Calculated properties

* amorphous In-Ga-Zn oxide (In:Ga:Zn = 3:2:1), O atom (bonded to 3 In at 2.11 to 2.20 Å), defect-free, quenched sample 8: HSE06 on r2SCAN geometries (remark: such values missed their lab check; a learned potential made the glass) ¹⁷O QCC (C_Q) 5.70 MHz
* m-HfO2, hafnium-site manganese, defect conc. 1E20/cm3, q = -2, 5 unpaired e⁻, excl. free-carrier scattering: PBEsol (partly with r2SCAN force constants) + T-matrix and Boltzmann transport (remark: the same calculation in r2SCAN missed its lab check on dopants that give free carriers; the defect's scattering is probably a little low; leaves out scattering by the defect's spin or reorientation; the host's anharmonic force constants fit less well than usual) ⟨τ_ph-def⁻¹⟩ at 1.5 THz (IFC perturbation only) 5.7 ns⁻¹, ⟨τ_ph-def⁻¹⟩ at 2 THz (IFC perturbation only) 42 ns⁻¹, ⟨τ_ph-def⁻¹⟩ at 3 THz (IFC perturbation only) 87 ns⁻¹, ⟨τ_ph-def⁻¹⟩ at 4 THz (IFC perturbation only) 62 ns⁻¹, ⟨τ_ph-def⁻¹⟩ at 6 THz (IFC perturbation only) 83 ns⁻¹, ⟨τ_ph-def⁻¹⟩ at 8 THz (IFC perturbation only) 92 ns⁻¹
* monoclinic ZrO2 in P21/c, zirconium-site tantalum complexed with oxygen-site carbon, charge 0, spin 1/2, on the O site with 4 Zr at a mean 2.21 Å, about C1 symmetry, nucleus: O with 3 Zr at 2.15 to 2.28 Å and 1 Ta at 2.21 Å, 2.54 Å from the atom with the most spin: HSE06 (remark: this charge is never the stable one) a_iso(¹⁷O) -22.8 MHz, A_dip(¹⁷O) (A∥ = A_iso + 2A_dip) -9.35 MHz, ¹⁷O C_Q -1.55 MHz, quadrupolar asymmetry parameter η_Q 0.47, ∫(ρ↑ − ρ↓) dV over the atom's Voronoi cell 0.058 electrons, site-projected net spin of s character (PAW sphere) 0.003 electrons
* Ge4Se3S in P-1, platinum in an interstitial position, chemically ordered alloy: DD-RSH-CAM (remark: a lower state may be missing; a further charge may be stable; a charge may not be stable; this method missed its lab check) most positive thermodynamically stable charge state 2 e, lowest value of q among the stable charge states 0.00 e
* TiCl4 adsorbed on the Si-terminated (111) face of C54-type TiSi2 after preadsorption of 17.6 H atoms per nm², surface cell area 1.36 nm²: rev-vdW-DF2 (remark: this method missed its lab check on clean surfaces; the surface itself rearranges; the layer has a lower arrangement that the search missed; the search may have missed a lower arrangement of the layer; may include a further rebuilding of the surface; it binds differently on the clean surface) adsorption energy difference from the bare surface (positive if weaker) 0.35 eV
* AlN, nitrogen vacancy complexed with aluminum-site zinc, charge +2, atom: N with 3 Al at 1.85 to 1.88 Å and 1 Zn at 1.93 Å, 1.9 Å from the defect: r2SCAN net Bader charge on N in the ground state -2.19 e, change in N Bader charge relative to the perfect crystal 0.22 e
* NiAl3 in Pnma, cementite-type, c < a < b, (010) plane sheared toward [001], other stresses relaxed: r2SCAN (remark: this method missed its lab check) ideal shear strength (first maximum of the true stress) 9.20 GPa, normalized ideal shear strength τ_max/G 0.101
* Zn atom inserted into amorphous SiOCN containing 11% H, E_F = (E_VBM + E_CBM)/2: r2SCAN (remark: not checked against measurements; the glass is a bond-switching model; no lower charge was tried) lowest-energy charge state 0.00 e
* reaction Rh(hfac)(CO)2(g) + 3 O3(g) + 9/2 H2(g) → Rh(s) + CF3CHO(g) + CO2(g) + 3 CO(g) + 3 O2(g) + CH4(g) + H2O(g) + 3 HF(g), hfac: hexafluoroacetylacetonate: RPBE//rev-vdW-DF2 (remark: this method missed its lab check, putting depositions too far uphill) ΔE_el for the reaction -11.57 eV, Gibbs reaction energy at 200 °C, all gases at 1 bar each -14.89 eV, Gibbs reaction energy at 300 °C, all gases at 1 bar each -15.67 eV, Gibbs reaction energy at 400 °C, all gases at 1 bar each -16.43 eV
* SiCl2N(C(CH3)(NCH3))(CH3) adsorbed on Co/Si-terminated CoSi2(110): optB88-vdW//rev-vdW-DF2 (remark: the same calculation in rev-vdW-DF2 missed its lab check) E_f vs. CH4(g), NH3(g), SiH4(g), HCl(g) and H2(g) 0.22 eV
* non-crystalline In-Ga oxide of metal composition In:Ga = 2:1, In atom (bonded to 5 O and 1 H; to 6 O without the defect; 2.33 Å from the defect) at an O vacancy holding one H (charge +1; as H on metal; the missing O was bonded to 4 In; nearest metals In at 2.0 Å, In at 2.3 Å, In at 2.4 Å, In at 2.5 Å and In at 3.3 Å): LAK on r2SCAN geometries (remark: such values missed their lab check, which had only other elements; a learned potential made the glass; includes a lasting rearrangement of the glass) ¹¹⁵In quadrupole coupling C_Q (eQV_zz/h) -281 MHz
* MeOH adsorbed on bare 4H-SiC(11-20), coverage 0.93 per nm², reacted: split into CH3O (on Si) and H (on C), 1 O-H bond opened: ωB97M-V//r2SCAN+rVV10 (remark: the same calculation in r2SCAN+rVV10 missed its lab check; other products may be lower) E_ads for reactive adsorption from the gas phase (negative if exothermic) -3.47 eV
* wurtzite AlN doped with 33.3% Y on the cation sites, (0001) film, +1% biaxial strain, Al32Y16N48 SQS cell, homogeneous polarization switching via the h-BN-like structure: r2SCAN+rVV10 transition-state volume per cation 23.82 Å³, ratio of lattice constants c/a at the transition state 1.425, calculated band gap E_g (at the transition state) 1.95 eV
* hydroxylated α-Al2O3(0001) with a bridging OH density of 15.3 nm⁻², band of the O-H stretch of hydrogen-bonded OH bonded to two Al (the higher in wavenumber of 2 such; one mode per cell) at the reacting site after the step O-SiMe3* + ZnEt2 → O-ZnEt* + SiMe3Et (earlier: SiMe3(NMe2) binds at O-H and loses NMe2 as HNMe2), cell area 1.4 nm²: PBEsol (remark: not checked against measurements; another conformer than in r2SCAN+rVV10; the product may have lower forms; rough, from few k-points) integrated IR absorption intensity per cell, summed over both in-plane polarisations 630 km/mol
* amorphous 1:4:1 indium-gallium-zinc oxide, O atom (bonded to 1 In, 1 Ga and 2 Zn; 3.86 Å from the defect) at interstitial H (charge -1; as a hydroxyl; nearest metals Zn at 2.4 Å, Ga at 2.5 Å, In at 2.6 Å, Zn at 2.7 Å and Zn at 2.7 Å): HSE06 on r2SCAN geometries (remark: such values missed their lab check; a learned potential made the glass; it may ionize in a larger cell; metals trap two of the electrons, and in HSE06 such forms are almost never as stable as charge +1; the sign means little, as η is near 1) ¹⁷O QCC (C_Q) 1.71 MHz
* amorphous 2:1:3 indium-gallium-zinc oxide, Zn atom (bonded to 5 O; to 4 O without the defect; 2.61 Å from the defect) at interstitial H (charge +1; as a hydroxyl; nearest metals Ga at 2.2 Å, Zn at 2.4 Å, Zn at 2.6 Å, Ga at 2.9 Å and In at 2.9 Å): LAK on r2SCAN geometries (remark: such values missed their lab check; a learned potential made the glass) ⁶⁷Zn C_Q -18.7 MHz
* Ta in Im-3m, substitutional Zn on the Ta site at the 1/2⟨111⟩ 71° mixed dislocation, b = 1/2⟨111⟩, line direction ⟨111⟩, slip plane (110), defect spacing of 8.5 Å along the line: PBEsol (remark: the same calculation in r2SCAN missed its lab check) segregation energy to the dislocation, sign chosen so that positive means attraction 0.66 eV
* non-crystalline In-Zn oxide of metal composition In:Zn = 1:2, Zn atom (neighbours O at 1.97, 1.98, 1.98 and 2.01 Å; nearest metal Zn at 2.90 Å; 3.42 Å from the defect) at interstitial H (charge +1; as a hydroxyl; nearest metals Zn at 2.3 Å, In at 2.5 Å, In at 2.6 Å, In at 2.8 Å and In at 2.9 Å): LAK on r2SCAN geometries (remark: such values missed their lab check; a learned potential made the glass) ⁶⁷Zn C_Q 8.7 MHz, η_Q 0.71
* the second transition state in the aqueous cleavage of the Si-N bond of Si(NH2)2(OH)-N(SiH3)2 (a cluster model of silicon nitride) by F⁻ with NH4⁺, 3 further explicit waters, etchant at 1 mol/L, its parts already together, associative path; at this point: H transfer: ωB97M-V/SMD//B3LYP-D4 WBI of the Si–N bond to the leaving group 0.67, q_IAO(central Si) 1.83 e, leaving-nitrogen IAO charge -1.34 e
* heavily As-doped Si3Ge (P-4m2) with 1.04% substitution on the Si sublattice (3.8×10²⁰ cm⁻³), long-range-ordered alloy, q = 0 dopant with periodic images, nearest neighbors 2 Si and 2 Ge, r2SCAN lattice of the undoped host, site point group mm2, no SOC: r2SCAN (remark: not checked against measurements; another form is close in energy, and other methods may prefer it) electron–dopant coupling strength (RMS matrix element × cell volume, Δk = 0.57 Å⁻¹, 0.21 eV from the CB edge) 18 eV Å³
* a free-standing (10-10) film of 9 cation layers cut from α (corundum, R-3c) Ga2O3, indexed on a 5.0 × 5.0 × 13.4 Å cell, bare: r2SCAN+rVV10 (remark: the same calculation in HSE06 missed its lab check; the k-mesh can miss a band edge) ionization energy from the bulk VBM averaged over both surfaces 7.81 eV
* interfacial O-vacancy–NH complex at the HfO2/Si(001) heterojunction, in amorphous HfO2, 0.3 Å from interface 1, where the upper (001) face of Si meets HfO2: HSE06 (remark: one site in one model; the passivant doesn't stay bonded at the defect) net magnetic moment (spin only) in charge state -2 0.00 Bohr magnetons
* Cl-terminated Si(111) (one Cl per top-layer Si atom), surface Si atom (bonded to 3 Si, and to F of the adsorbate; 1.3 Å below the adsorbate-free surface's top heavy atom) beside reacted XeF2 (split into Xe (with no bond to the surface) and 2 × F (on Si)), adsorption density 0.87 nm⁻²: r2SCAN ΔSCF on r2SCAN+rVV10 geometries (remark: its lab check passed, but had no case like this; other products may be lower) Si 2p3/2 core ionization energy (relative to the vacuum level of the surface with no adsorbate, calibrated using one experimental peak) 105.82 eV, Si 2p3/2 binding energy shift relative to the substrate peak 0.75 eV, initial-state contribution to the Si 2p3/2 core-level shift relative to the substrate peak 0.22 eV, final-state contribution to the Si 2p3/2 core-level shift relative to the substrate peak 0.53 eV
* lone Fe adatom at a square-microfaceted A step on Au(111): PBEsol (remark: the same calculation in r2SCAN+rVV10 missed its lab check on metal adatoms; the adatom is metastable, as it's lower once it enters or rearranges the surface) E_ads at the step foot (vs. free atom, negative = bound) -4.262 eV
* HfZrO4 in Cmmm, oxygen-site sulfur, site 4j, 2 × Hf + 1 × Zr, mean distance 2.10 Å, growth optimized for incorporation, Δμ(S) = -0.11 eV, Δμ(O) = -2.95 eV vs. elemental references: r2SCAN with HSE06 band edges (remark: the host itself is unstable; the chemical potentials are unsure; not checked against measurements) formation energy (charge +2, Fermi level at VBM) -1.26 eV
* amorphous Si40C44H60 (SiC:H, [H] = 42 at.%), reaction Si-CH3 + CH3OH → Si-OCH3 + CH4 of one molecule with one Si-CH3 bond, one 1.88 Å bond taken as typical, Si (attacked, 4 C neighbours) and C (leaving, 3 H and 1 Si neighbours at 106°, 108° and 120° to the bond), once reacted: r2SCAN+rVV10 (remark: the glass is a bond-switching model) r(Si_attacked–O_molecule) 1.66 Å
* Sr-Ge co-doped wurtzite GaN with 8.33% Sr and 8.33% Ge on the cation sites, stress-free, one Ga40Sr4Ge4N48 SQS, homogeneous ferroelectric reversal along the path through the layered-hexagonal nonpolar reference: r2SCAN+rVV10 transition-state volume per cation 23.30 Å³, ratio of lattice constants c/a at the transition state 1.377, calculated band gap E_g (at the transition state) 1.33 eV
* gas-phase abstraction Sc(Me-amd)3 + CH3 → Sc(CH3NC(CH3)NCH2)(Me-amd)2 + CH4, Me-amd: N,N'-dimethylacetamidinate: r2SCAN-D4//ωB97X-D3(BJ) (remark: the same calculation in ωB97M-V missed its lab check on activation energies) ΔH‡ (298 K, doublet path, vs. separated reactants) 7.0 kJ mol⁻¹
* HfF4(-111) slab, reaction Hf* + F* + Hacac(g) → Hf(acac)* + HF(g) at a top Hf atom (originally bonded to 6 F), 1.78 nm² surface cell: HSE06-D3(BJ)//r2SCAN+rVV10 (remark: not checked against measurements) reaction energy of the ligand's uptake -0.87 eV
* bare Mo(110), band of the wag of H bonded to Mo and Si (one mode per cell) at the reacting site before the step SiH2* → SiH* + H* (earlier: SiH4 dissociates at its bond to H, then the fragment gives H to the face), 1.1 nm² cell: PBEsol (remark: not checked against measurements) infrared band strength per cell for out-of-plane polarisation 0.0 km/mol
* CHCHCCH(a) → C2H2(a) + CHC(a), HfN(100), Hf/N termination: RPBE//rev-vdW-DF2 activation energy from the adsorbed reactant 1.43 eV
* Al(CH3CH(CH2)CH3)2(Me-amd) adsorbed on Al-terminated RuAl(100), Me-amd: N,N'-dimethylacetamidinate: detailed balance with unit sticking on r2SCAN+rVV10//rev-vdW-DF2 (remark: the same calculation in rev-vdW-DF2 missed its lab check on binding energies) desorption rate constant at 200 °C, log10(k/s⁻¹) 0.9